compound; case; theory; remark; strain-induced shift in formation energy for the lowest-energy defect orientation, uniaxial stress along [100], -1% strain, q = +2, EF = E_VBM [meV]
GaN; native N interstitial next to H at an interstitial site, most favourable atomic arrangement for each defect charge; HSE06; "the pair may not be bound; a charge isn't stable at this strain; not checked against measurements"; 152